Simulation summary

crystal	symmetry	case	theory	result
Ba4NiAu	C2/m	-	HSE06	theoretical bandgap energy 0.00 eV
BaRuO4	I41/amd	on the lattice of CaRuO4	SCAN	net magnetization 0.16 μ_B/atom